DFT results

Calculations on Sr3CaS4 (Cmmm) with r2SCAN+rVV10 yield an electron density of states mass of 0.85 m_e, an effective density of conduction states at 300 K of 2e+19 per cm³, a distance to the next conduction band of 0.02 eV, a hole mass of 0.91 m_e, a hole density of states mass of 1.9 m_e and an effective density of valence states at 300 K of 6.5e+19 per cm³. Calculations on Ca6PtAg5 (Cmmm) with r2SCAN meta-GGA yield an absorption of a small sphere in water (400 to 700 nm) of 43 μm²/μm³ and an absorption of a small sphere in water (700 to 1350 nm) of 7.0 μm²/μm³. Calculations on KBaI3 (Cmcm) with r2SCAN+rVV10 yield a volume of 46.5 Å³/atom. Calculations on Y2Cu4InGa3 (P-4m2) with r2SCAN meta-GGA yield a volume of 17.6 Å³/atom. With r2SCAN+U, we obtain for Cu2FeSbO6 (Ibca) an energy above hull of 28 meV/atom, a density of 6.06 g/cm³ and a formation energy with spin-orbit coupling of -1.309 eV/atom. With r2SCAN+rVV10, we obtain for Ca3ZnP (Pnma) an electron density of states mass of 3.3 m_e, an effective density of conduction states at 300 K of 1.5e+20 per cm³, a distance to the next conduction band of its spin of 0.00 eV, a hole mass of 2.0 m_e, a hole density of states mass of 4.1 m_e and an effective density of valence states at 300 K of 2.1e+20 per cm³. With r2SCAN meta-GGA, we obtain for ZnMnSnS4 (Imma) a shear modulus of 33.5 GPa, a Young's modulus of 87.4 GPa, a Poisson ratio of 0.30, a density of 4.25 g/cm³, a hydrostatic bulk modulus of 74.1 GPa and a universal anisotropy index of 0.75. With r2SCAN meta-GGA, we obtain for NbIrAl2 (P4/mmm) a shear modulus of 105 GPa, a Young's modulus of 266 GPa, a Poisson ratio of 0.27, a density of 9.37 g/cm³, a hydrostatic bulk modulus of 188 GPa and a universal anisotropy index of 0.59.